Relaxed structures from a DFT study of N on Si's site at the perfect screw dislocation in SiC (F-43m)

They can include metastable forms and reference structures, such as a clean host or a free molecule. Learned potentials proposed many of the starting structures, and made any amorphous part.

The defect in the dipole's cell (C288NSi287, charge +1), relaxed in r2SCAN:
576
Lattice="16.3671 -15.1168 1.5399 15.8743 15.1168 -1.5401 0 0 12.3218" pbc="T T T"
Si 23.154 7.881 -0.754
C 10.635 7.192 -0.569
C 21.357 7.294 -0.604
Si 10.641 5.303 -0.517
Si 12.419 7.83 -0.466
Si 19.55 10.427 -0.465
C 14.238 4.71 -0.38
C 19.584 4.769 -0.444
Si 16.013 5.358 -0.377
C 15.999 7.245 -0.413
Si 17.779 7.892 -0.444
C 12.409 9.717 -0.438
C 17.767 9.78 -0.403
Si 14.187 10.364 -0.368
Si 14.27 2.823 -0.265
C 14.16 12.251 -0.255
C 17.846 2.229 -0.228
Si 15.928 12.908 -0.224
Si 12.631 0.282 -0.026
Si 17.929 0.349 0.005
Si 31.326 0.305 0.023
C 15.866 14.793 -0.025
C 10.934 -0.389 0.056
C 21.486 -0.285 0.051
Si 4.418 0.365 0.068
C 19.785 -2.812 0.326
Si 10.884 -2.277 0.301
C 4.37 2.244 0.298
Si 27.682 2.791 0.314
Si 21.554 -2.183 0.392
C 25.904 2.126 0.39
C 9.133 -2.986 0.524
Si 6.146 2.86 0.506
Si 9.098 -4.813 0.6
C 6.14 4.747 0.586
C 23.388 -5.373 0.667
Si 24.064 5.354 0.688
C 24.068 7.24 0.729
C 7.286 -5.355 0.837
Si 7.935 5.33 0.819
C 7.937 7.222 0.775
Si 25.17 -4.779 0.889
C 25.136 -2.836 0.937
C 22.258 4.801 0.882
Si 9.729 7.826 0.927
Si 22.274 2.935 0.991
Si 20.464 7.911 0.98
C 20.459 9.801 1.03
Si 5.422 -2.137 1.142
C 8.276 -0.46 1.124
C 9.809 2.144 1.079
C 11.552 4.687 1.069
Si 13.332 5.327 1.134
Si 18.689 5.385 1.109
C 13.318 7.216 1.093
C 18.68 7.272 1.079
Si 15.099 7.86 1.128
Si 11.509 10.344 1.086
C 3.647 -2.798 1.198
Si 26.929 -2.254 1.212
C 20.518 2.26 1.21
Si 11.579 2.796 1.182
C 16.913 4.738 1.173
C 15.084 9.748 1.163
Si 16.862 10.396 1.165
C 15.176 2.196 1.314
Si 16.941 2.852 1.29
C 16.83 12.283 1.28
C 26.777 -0.384 1.481
Si 1.744 0.336 1.55
Si 9.954 0.266 1.468
Si 15.251 0.311 1.53
C 5.316 -0.257 1.576
C 13.494 -0.347 1.568
C 18.878 -0.285 1.603
Si 28.623 0.282 1.56
Si 20.658 0.395 1.552
C 15.399 -12.926 1.747
Si 17.169 -12.272 1.771
C 17.107 -2.829 1.782
Si 13.53 -2.233 1.756
Si 18.878 -2.177 1.81
C 28.58 2.159 1.806
Si 3.47 2.868 1.841
C 17.147 -10.387 1.878
Si 13.573 -9.791 1.912
Si 18.922 -9.747 1.942
Si 15.345 -7.257 1.921
C 15.341 -5.368 1.887
Si 17.115 -4.721 1.889
C 11.764 -2.884 1.856
C 11.792 -10.436 1.973
C 13.567 -7.903 1.953
C 18.915 -7.862 1.97
C 20.685 -5.353 2.024
Si 11.768 -4.769 1.959
Si 8.184 -2.248 2.011
Si 9.986 -7.28 2.118
Si 20.695 -7.238 2.068
C 9.989 -5.402 2.119
Si 22.468 -4.772 2.15
C 22.444 -2.885 2.058
Si 6.999 0.441 2.108
C 7.054 2.305 2.099
Si 24.93 2.783 2.075
C 24.991 4.695 2.145
Si 23.157 7.879 2.325
Si 6.378 -4.693 2.441
Si 24.184 -2.391 2.441
C 23.189 2.325 2.393
C 8.857 4.695 2.432
C 26.088 -5.397 2.458
C 6.386 -2.792 2.537
Si 8.861 2.801 2.498
Si 21.374 5.384 2.483
C 10.63 7.212 2.511
C 21.365 7.273 2.483
C 19.59 4.754 2.637
Si 10.643 5.316 2.563
Si 12.417 7.838 2.614
Si 17.778 7.888 2.636
C 12.402 9.728 2.64
Si 19.548 10.42 2.615
C 27.852 -2.885 2.732
Si 19.614 2.868 2.749
C 14.233 4.704 2.7
Si 16.01 5.354 2.703
C 15.998 7.242 2.667
C 17.766 9.776 2.677
Si 14.184 10.369 2.711
Si 2.725 -2.177 2.804
Si 29.626 -2.236 2.84
C 12.488 2.162 2.787
C 17.847 2.223 2.848
Si 14.262 2.816 2.814
C 14.152 12.257 2.823
Si 15.923 12.911 2.856
C 29.566 -0.352 3.04
N 23.186 -0.333 2.98
C 10.742 -0.374 3.139
C 2.624 -0.295 3.056
C 16.167 -0.319 3.096
Si 12.547 0.281 3.054
Si 17.925 0.339 3.071
Si 31.33 0.306 3.081
Si 4.363 0.356 3.141
C 15.855 14.796 3.055
C 21.7 -0.388 3.178
Si 25.993 0.283 3.158
C 18.068 -12.896 3.289
Si 14.489 -12.304 3.32
C 14.433 -2.863 3.31
Si 16.197 -2.206 3.285
C 14.468 -10.417 3.429
Si 16.247 -9.769 3.427
Si 14.443 -4.749 3.419
C 19.765 -2.837 3.414
Si 10.841 -2.25 3.38
C 4.369 2.246 3.379
Si 27.674 2.793 3.409
C 19.823 -10.365 3.49
C 16.239 -7.881 3.462
Si 12.669 -7.282 3.511
Si 18.016 -7.241 3.494
C 12.671 -5.397 3.484
C 18.008 -5.353 3.457
Si 19.783 -4.728 3.524
Si 21.533 -2.261 3.52
C 25.888 2.145 3.513
Si 10.888 -9.804 3.559
Si 21.604 -9.739 3.632
C 10.893 -7.921 3.611
C 21.602 -7.857 3.643
C 9.05 -2.817 3.6
Si 6.135 2.917 3.597
Si 9.067 -4.741 3.676
C 6.137 4.778 3.674
Si 23.395 -7.265 3.803
C 23.392 -5.374 3.756
C 24.229 -0.279 3.802
Si 24.058 5.329 3.751
C 24.063 7.224 3.806
C 7.281 -5.344 3.918
Si 7.94 5.339 3.902
C 7.939 7.229 3.859
Si 25.188 -4.792 3.964
C 25.181 -2.905 4
Si 22.31 2.798 3.996
C 22.272 4.721 3.981
Si 9.727 7.839 4.016
C 11.546 4.678 4.147
Si 20.461 7.902 4.056
C 20.452 9.789 4.11
Si 5.423 -2.159 4.22
C 9.789 2.117 4.181
Si 13.329 5.323 4.213
Si 18.689 5.377 4.182
C 13.316 7.214 4.17
C 18.678 7.264 4.157
Si 15.098 7.86 4.206
C 15.084 9.749 4.241
Si 11.508 10.349 4.173
Si 16.863 10.398 4.243
C 3.646 -2.81 4.277
Si 26.975 -2.259 4.277
C 20.524 2.194 4.275
Si 11.57 2.781 4.269
C 16.912 4.733 4.251
C 15.174 2.193 4.389
Si 16.939 2.847 4.362
C 16.833 12.286 4.356
C 13.489 -0.353 4.613
C 26.99 -0.38 4.553
C 5.258 -0.293 4.634
C 18.84 -0.309 4.634
Si 1.742 0.337 4.638
Si 15.242 0.306 4.583
Si 20.625 0.326 4.6
Si 28.708 0.284 4.629
Si 6.981 0.413 4.625
Si 9.909 0.241 4.725
C 15.398 -12.926 4.823
Si 17.169 -12.273 4.849
Si 13.522 -2.239 4.822
C 11.757 -2.893 4.912
C 17.093 -2.839 4.865
Si 18.857 -2.19 4.89
C 28.603 2.164 4.884
Si 3.47 2.869 4.924
C 17.147 -10.387 4.958
Si 13.569 -9.793 4.996
Si 18.924 -9.746 5.022
C 13.564 -7.906 5.037
Si 15.342 -7.261 5.003
C 15.336 -5.373 4.97
Si 11.764 -4.776 5.026
Si 17.109 -4.728 4.973
C 11.788 -10.437 5.061
C 18.918 -7.859 5.051
C 20.695 -5.345 5.107
C 22.48 -2.853 5.149
Si 9.981 -7.289 5.177
Si 20.7 -7.233 5.151
C 9.983 -5.408 5.168
Si 22.481 -4.743 5.243
C 7.043 2.236 5.157
Si 24.943 2.807 5.179
C 24.965 4.695 5.236
Si 8.178 -2.3 5.267
C 24.345 -0.42 5.305
Si 23.154 7.869 5.401
Si 6.367 -4.71 5.527
Si 24.266 -2.292 5.495
C 8.849 4.688 5.51
Si 21.369 5.382 5.544
C 26.084 -5.376 5.556
C 6.368 -2.821 5.639
C 8.27 -0.471 5.61
C 23.152 2.235 5.596
Si 8.841 2.793 5.576
Si 10.64 5.308 5.641
C 10.633 7.2 5.585
C 21.362 7.267 5.554
C 19.59 4.741 5.707
C 15.999 7.244 5.747
Si 12.418 7.834 5.692
Si 17.779 7.89 5.713
C 12.408 9.722 5.718
Si 19.549 10.425 5.693
C 27.848 -2.884 5.825
Si 19.611 2.854 5.812
C 14.237 4.709 5.779
Si 16.013 5.356 5.781
C 17.766 9.779 5.757
Si 14.187 10.367 5.79
Si 2.729 -2.171 5.883
Si 29.624 -2.235 5.928
C 12.506 2.165 5.867
C 17.842 2.214 5.921
Si 14.27 2.821 5.892
C 14.161 12.254 5.901
Si 15.929 12.91 5.934
C 29.572 -0.351 6.142
C 2.654 -0.287 6.139
Si 12.629 0.28 6.131
Si 17.897 0.331 6.128
Si 26.022 0.268 6.08
C 15.869 14.796 6.13
C 10.933 -0.391 6.215
C 16.137 -0.324 6.167
C 21.391 -0.312 6.209
Si 31.331 0.307 6.175
Si 4.419 0.365 6.229
Si 23.066 0.458 6.258
C 18.067 -12.894 6.37
Si 14.499 -12.297 6.399
C 14.416 -2.862 6.39
Si 16.181 -2.21 6.363
C 14.475 -10.412 6.509
Si 16.251 -9.765 6.507
C 16.242 -7.879 6.542
C 18.013 -5.349 6.538
Si 14.434 -4.75 6.499
C 19.772 -2.825 6.494
Si 10.883 -2.28 6.46
C 4.371 2.245 6.459
Si 27.685 2.793 6.482
C 19.824 -10.362 6.572
Si 10.881 -9.802 6.642
Si 12.663 -7.281 6.592
Si 18.02 -7.237 6.575
C 12.658 -5.394 6.565
Si 19.79 -4.712 6.604
Si 21.539 -2.177 6.572
C 25.901 2.132 6.575
Si 21.604 -9.73 6.723
C 10.879 -7.912 6.692
C 21.605 -7.846 6.728
C 9.132 -2.99 6.684
Si 6.146 2.861 6.667
C 6.142 4.748 6.747
C 23.397 -5.357 6.842
Si 9.096 -4.817 6.759
Si 24.061 5.357 6.843
Si 23.398 -7.252 6.888
C 7.94 7.222 6.937
C 24.065 7.24 6.892
C 7.285 -5.363 6.996
Si 7.936 5.331 6.98
Si 25.177 -4.743 7.067
C 25.158 -2.811 7.135
Si 22.253 2.947 7.138
C 22.258 4.798 7.068
Si 9.732 7.827 7.085
Si 20.464 7.908 7.132
C 9.81 2.143 7.239
C 11.552 4.687 7.227
C 18.681 7.266 7.233
C 20.459 9.799 7.186
Si 11.513 10.345 7.247
Si 5.421 -2.138 7.302
C 8.277 -0.462 7.286
Si 11.58 2.796 7.342
C 16.914 4.732 7.33
Si 13.332 5.327 7.293
Si 18.69 5.377 7.258
C 13.317 7.217 7.251
Si 15.098 7.861 7.287
C 15.082 9.749 7.323
Si 16.861 10.397 7.324
C 3.646 -2.799 7.358
Si 26.952 -2.245 7.37
C 20.497 2.249 7.378
Si 16.94 2.846 7.442
C 16.828 12.284 7.44
C 15.175 2.192 7.472
C 26.853 -0.37 7.633
Si 9.956 0.265 7.628
C 5.316 -0.258 7.737
C 13.49 -0.35 7.727
C 18.761 -0.299 7.729
Si 1.746 0.338 7.708
Si 15.244 0.307 7.684
Si 28.657 0.287 7.71
Si 20.483 0.365 7.664
C 15.402 -12.924 7.904
Si 17.171 -12.269 7.93
C 17.086 -2.838 7.941
Si 13.526 -2.236 7.916
C 17.15 -10.383 8.038
C 15.336 -5.372 8.048
Si 17.109 -4.726 8.05
C 11.761 -2.886 8.017
Si 18.847 -2.184 7.964
C 28.6 2.166 7.965
Si 3.472 2.87 8.001
C 11.789 -10.436 8.137
Si 13.572 -9.791 8.074
Si 18.927 -9.74 8.103
C 13.565 -7.905 8.114
C 18.923 -7.852 8.132
Si 15.343 -7.259 8.082
Si 11.766 -4.77 8.119
Si 20.705 -7.219 8.231
C 20.704 -5.325 8.187
C 22.504 -2.796 8.231
Si 8.184 -2.249 8.171
Si 24.98 2.828 8.25
Si 9.984 -7.281 8.277
C 9.987 -5.403 8.28
Si 22.492 -4.707 8.319
Si 6.998 0.44 8.268
C 7.054 2.304 8.26
C 24.98 4.711 8.313
Si 23.156 7.89 8.485
C 26.098 -5.405 8.619
Si 6.378 -4.694 8.598
C 23.171 2.343 8.646
C 8.858 4.692 8.592
Si 21.359 5.416 8.643
C 21.361 7.292 8.641
C 6.386 -2.793 8.697
Si 24.294 -2.244 8.729
Si 23.111 0.481 8.675
Si 8.861 2.799 8.658
Si 10.644 5.312 8.723
C 10.633 7.205 8.67
C 19.584 4.768 8.796
C 15.998 7.241 8.826
Si 12.417 7.836 8.775
Si 17.778 7.888 8.793
C 12.403 9.726 8.803
C 17.766 9.775 8.836
Si 19.547 10.422 8.773
C 27.866 -2.885 8.893
C 12.49 2.162 8.948
Si 19.594 2.889 8.908
C 14.234 4.704 8.86
Si 16.011 5.353 8.862
Si 14.183 10.369 8.874
Si 2.723 -2.176 8.964
Si 29.634 -2.234 9
C 17.838 2.226 9.011
Si 14.264 2.815 8.976
C 14.15 12.258 8.989
Si 15.922 12.911 9.02
C 2.622 -0.294 9.217
C 29.587 -0.348 9.197
C 21.451 -0.249 9.234
Si 12.55 0.281 9.217
Si 17.887 0.344 9.23
Si 31.342 0.309 9.241
C 15.853 14.796 9.221
C 10.745 -0.374 9.301
C 16.147 -0.321 9.263
Si 26.079 0.287 9.294
Si 4.361 0.356 9.302
C 18.071 -12.893 9.448
Si 16.189 -2.208 9.447
Si 14.501 -12.298 9.479
C 14.428 -2.864 9.473
Si 10.842 -2.249 9.541
C 4.368 2.246 9.54
C 14.475 -10.411 9.589
Si 16.252 -9.763 9.587
C 16.244 -7.875 9.622
C 12.669 -5.396 9.645
C 18.016 -5.341 9.616
Si 14.441 -4.749 9.58
C 19.773 -2.804 9.566
Si 21.537 -2.142 9.627
C 24.402 -0.444 9.618
Si 27.704 2.808 9.567
C 19.825 -10.363 9.65
Si 10.895 -9.796 9.722
Si 12.67 -7.28 9.672
Si 18.022 -7.232 9.654
Si 19.793 -4.7 9.68
C 25.931 2.159 9.662
Si 21.605 -9.736 9.792
C 10.891 -7.918 9.773
C 21.605 -7.853 9.803
Si 9.068 -4.737 9.837
C 9.051 -2.815 9.761
Si 6.134 2.915 9.757
C 6.136 4.775 9.833
C 23.401 -5.369 9.914
Si 24.061 5.363 9.922
Si 23.396 -7.259 9.961
C 7.94 7.221 10.016
C 24.065 7.244 9.968
C 7.281 -5.338 10.078
Si 25.208 -4.82 10.138
C 22.259 4.795 10.148
Si 7.939 5.333 10.06
C 25.24 -2.985 10.205
Si 22.256 2.935 10.2
Si 9.732 7.819 10.182
Si 20.457 7.917 10.218
C 9.79 2.116 10.342
C 11.547 4.676 10.309
Si 18.684 5.388 10.347
C 13.317 7.213 10.332
C 18.677 7.272 10.318
C 20.451 9.799 10.27
Si 11.508 10.339 10.341
C 3.646 -2.809 10.436
Si 26.991 -2.275 10.448
Si 5.422 -2.158 10.38
Si 11.571 2.781 10.43
C 16.911 4.737 10.414
Si 13.33 5.322 10.374
Si 15.099 7.859 10.367
C 15.084 9.748 10.403
Si 16.864 10.397 10.404
C 20.503 2.27 10.456
Si 16.939 2.852 10.531
C 16.833 12.285 10.519
C 15.176 2.195 10.554
C 27.036 -0.386 10.711
Si 20.55 0.403 10.711
C 13.494 -0.35 10.782
C 5.257 -0.292 10.795
C 18.818 -0.286 10.818
Si 1.741 0.336 10.802
Si 15.247 0.31 10.758
Si 28.734 0.286 10.792
Si 6.98 0.413 10.785
Si 9.91 0.242 10.887
C 15.407 -12.922 10.983
Si 17.174 -12.27 11.009
C 17.099 -2.829 11.025
Si 13.525 -2.236 10.986
Si 18.864 -2.176 11.047
C 28.619 2.168 11.044
C 17.151 -10.383 11.118
C 15.341 -5.366 11.13
Si 17.114 -4.72 11.131
C 11.76 -2.89 11.075
Si 3.469 2.868 11.085
C 11.8 -10.424 11.22
Si 13.579 -9.784 11.156
Si 18.927 -9.742 11.182
C 13.57 -7.898 11.197
C 18.921 -7.855 11.211
Si 15.347 -7.254 11.163
Si 11.767 -4.772 11.188
Si 9.985 -7.278 11.34
Si 20.701 -7.228 11.308
C 9.986 -5.401 11.329
C 20.697 -5.337 11.262
C 22.482 -2.83 11.281
C 24.392 -0.465 11.302
C 7.043 2.236 11.318
Si 24.987 2.829 11.307
Si 22.479 -4.728 11.382
Si 8.179 -2.298 11.429
C 24.974 4.71 11.389
Si 24.276 -2.305 11.607
C 26.094 -5.413 11.726
Si 6.368 -4.704 11.689
C 23.172 2.301 11.681
Si 8.841 2.792 11.737
C 8.848 4.686 11.672
Si 21.356 5.421 11.721
C 6.369 -2.818 11.8
C 8.27 -0.469 11.771
C 27.849 -2.892 12.003
Si 2.729 -2.171 12.044
Si 23.053 0.528 12.003
C 12.507 2.166 12.03
Si 19.605 2.889 11.999
Si 29.621 -2.239 12.098
Si 26.023 0.268 12.195
C 29.565 -0.354 12.319
C 2.652 -0.288 12.302
C 16.162 -0.315 12.349
C 18.067 -12.895 12.532
Si 16.194 -2.203 12.529
Si 14.508 -12.293 12.56
C 14.426 -2.856 12.553
C 14.48 -10.408 12.67
C 19.822 -10.365 12.732
Si 16.254 -9.762 12.668
C 16.245 -7.875 12.703
Si 18.021 -7.234 12.735
C 12.663 -5.388 12.726
C 18.017 -5.344 12.697
Si 14.44 -4.744 12.66
Si 10.891 -9.791 12.802
Si 12.668 -7.275 12.753
Si 19.792 -4.71 12.759
Si 21.602 -9.735 12.881
C 10.884 -7.904 12.852
C 21.601 -7.853 12.886
Si 23.395 -7.265 13.039
